DFT results

Formula  Symmetry  Case  Functional  Remark  Formation enthalpy [eV per atom]
intermetallic NiAg$_{2}$CuSn$_{2}$  Immm  -  GGA-PBEsol  -  -0.01
magnesium zinc mercury telluride MgZn$_{2}$HgTe$_{4}$  I$\bar{4}$  -  TM  doubtful: it includes the strain energy of another functional's geometry  -0.39
HfTaNb2O8  C2/m  -  MS-PBEl  doubtful: it includes the strain energy of another functional's geometry  -2.65
magnesium vanadium oxide MgV$_{2}$O$_{4}$  Cmcm  -  GGA-PBEsol  not the ground state  -2.40
intermetallic LaCuSn$_{2}$  Cmcm  -  GGA-PBEsol  -  -0.59
zinc indium nitride Zn$_{7}$InN$_{2}$  P4/mmm  -  GGA-PBEsol  -  0.25
strontium iron niobium oxide Sr$_{3}$FeNb$_{2}$O$_{9}$  P$\bar{3}$m1  -  r2SCAN+rVV10  doubtful: it includes the strain energy of another functional's geometry  -3.04
Mg2Hg2S3Se  Cmm2  -  GGA-PBEsol  -  -0.76
indium sulfide In$_{3}$S$_{4}$  C2/m  -  GGA-PBEsol  -  -0.54
barium strontium yttrium oxide BaSrY$_{2}$O$_{5}$  P$\bar{1}$  P$\bar{1}$ ordering, 0% unlike pairs  GGA-PBEsol  -  -3.19
intermetallic Ca$_{5}$In$_{4}$Sn  P4/mmm  -  r²SCAN  -  -0.59
ZrAuF6  Fm-3m  -  r²SCAN  -  -2.74
Sn$_{3}$S$_{5}$Te  P31m  -  SG4  doubtful: it includes the strain energy of another functional's geometry  -0.35
lanthanum bismuth aluminum oxide LaBiAl$_{2}$O$_{6}$  P$\bar{3}$m1  -  GGA-PBEsol  -  -2.59
Mg$_{3}$Sn$_{2}$Se$_{2}$Te$_{3}$  C2/m  -  GGA-PBEsol  -  -0.70
yttrium gallium iodide YGaI  P$\bar{3}$m1  -  r²SCAN  doubtful: it includes the strain energy of another functional's geometry  -1.31
intermetallic Ru$_{2}$CuAl$_{3}$  P4/mmm  -  SCAN  doubtful: it includes the strain energy of another functional's geometry  -0.76
Cd$_{7}$ZnSeTe$_{7}$  R3m  -  MACE-MPA-0 (machine-learned potential)  -  -0.50
Laves phase RbBi$_{2}$  -  -  GGA-PBEsol  doubtful  -0.37
manganese gallium sulfide Mn$_{2}$GaS$_{4}$  Fd$\bar{3}$m  -  GGA-PBEsol  not the ground state  -0.59
SrPtCu4  P-6m2  -  r²SCAN  -  -0.26
tin antimonide Sn$_{3}$Sb  I$\bar{4}$2d  -  r2SCAN+rVV10  doubtful: it includes the strain energy of another functional's geometry  0.07
intermetallic FeRh$_{2}$In  P4/mmm  -  WC  doubtful: it includes the strain energy of another functional's geometry  -0.20
intermetallic MnFeSn  Pnma  -  GGA-PBEsol  -  0.14
NbWCo9Cu  R3m  -  LDA  doubtful: it includes the strain energy of another functional's geometry  0.00
Y2Co4In3  P-3m1  -  AM05  doubtful: it includes the strain energy of another functional's geometry  -0.08
intermetallic Mo$_{2}$RuCo  P4/mmm  -  RPA@r2SCAN  -  0.07
Mo2In2C  P63/mmc  -  r²SCAN  -  -0.07
Ag8Cd  I4/mmm  -  r2SCAN+rVV10  -  -0.02
yttrium hafnium nitride Y$_{5}$HfN$_{6}$  C2/m  -  HSE06  -  -1.86
potassium sodium niobium oxide K$_{3}$NaNb$_{4}$O$_{12}$  Im$\bar{3}$m  -  r2SCAN+rVV10  -  -2.86
cesium silver hydride Cs$_{3}$AgH$_{4}$  Imm2  -  PET-OMat-S (machine-learned potential)  -  -0.11